Computed values

HSE06 run on Ag2Ga2GeO6 (C2/m, #12), at p = 9 GPa finished: average volume per atom = 12 Å^3/atom
HSE06 run on BaSrCa2Sb2O (I4mm), -3.6% biaxial strain in the (001) plane finished: lowest ω_opt(Γ) (< 0 if imaginary) = 64.32 1/cm
PET-OMat-S (machine-learned potential) run on NbTiAl (Imma, #74) finished: average volume per atom = 17 Å^3/atom
LDA run on CuAgHgSnSe4 (I-4) finished: transverse acoustic velocity vT in polycrystalline form = 1.665 km/s, elastic-constant Debye temperature TD = 190.9 K
vdW-DF3-opt1 run on Cs3NaMoWO8 (P3m1, #156), biaxial ε∥ = +0.5%, (0001) plane finished: strain energy = 0.024 meV atom⁻¹, average in-plane stress (tensile positive) = 0.338 GPa
r2SCAN+rVV10 run on Mg9InAl2 (P4/mmm, #123) finished: N(E) within ~0.4 eV of EF = 0.389 states/eV per atom
PBEsol run on TiIrGe (F-43m, #216) finished: average volume per atom = 17 Å^3/atom
GW (G0W0 from HSE06) run on Cs2POF5 (I4mm) finished: calculated minimum direct band gap = 8.317 eV
HSE06 run on Sc2PAs (R-3m, #166) finished: calculated bandgap energy = 0.0 eV
PBEsol run on Sc4HfTiIr6 (C2/m, #12), biaxial ε∥ = +0.5%, (100) plane finished: average volume per atom = 16 Å^3/atom
MACE-MPA-0 (machine-learned potential) run on Nb4Ni (C2/m, #12) finished: E_f = 0.0 eV per atom
r2SCAN+SOC run on Ag2CuSiSSe3 (Cm, #8) finished: N(E) within ~0.2 eV of EF = 0.656 states/eV per atom
AM05 run on Mg3La3Cu2AuZn3 (Imm2, #44) finished: N(E) within ~0.4 eV of EF = 0.548 states/eV per atom
TPSS run on HfReSi (P-62m, #189) finished: E_f = -0.8 eV per atom
r2SCAN run on Cs2InBr5 (P4/mmm) finished: E_f = -1.7 eV per atom
PBEsol run on L12 TaCo3 (Pm-3m), +1.5% biaxial strain in the (001) plane, other dimensions held finished: lowest ω_opt(Γ) (< 0 if imaginary) = 161.8 1/cm
r2SCAN+D4 run on SrBi2S4 (Cmcm) finished: calculated minimum direct band gap = 1.305 eV
HSE06 run on LaInO (P4/nmm, #129) finished: calculated bandgap energy = 0.0 eV
HISS run on YTeF (Cmcm, #63) finished: mh* (harmonic average over directions) = 0.426 m0, isotropic shear modulus μ (Hill approximation) = 24.46 GPa, modulus of elasticity (Hill average) = 62.92 GPa, maximum zone-centre phonon frequency ω_max of the modelled cell = 436.6 1/cm, ν_VRH = 0.286, polycrystalline longitudinal sound velocity = 3.943 km/s
PET-OMat-S+D3(BJ) (machine-learned potential) run on CsRbNa2Se2 (P4mm, #99) finished: C44 = 8.59 GPa, ν_VRH = 0.285, polycrystalline longitudinal sound velocity = 3.032 km/s, transverse acoustic velocity vT in polycrystalline form = 1.662 km/s, elastic-constant Debye temperature TD = 174.6 K
SCAN run on SnZnSeTe (P6_3mc, #186) (remark: doubtful: it includes the strain energy of another functional's geometry) finished: E_f = -0.4 eV per atom
LAK run on Zr2Co (I4/mmm) finished: N(E) within ~0.2 eV of EF = 0.741 states/eV per atom, mean Fermi speed = 3.356 10⁵ m/s, spin polarization near EF = -19.11 %, largest local magnetic moment (spin contribution) = 1.795 Bohr magnetons
HSE06 run on Sc2Zr2Au (I4/mmm, #139) finished: calculated bandgap energy = 0.0 eV
r2SCAN+D3(BJ)-ATM run on CaFe2O4-type SrSc2O4 finished: E_f = -3.7 eV per atom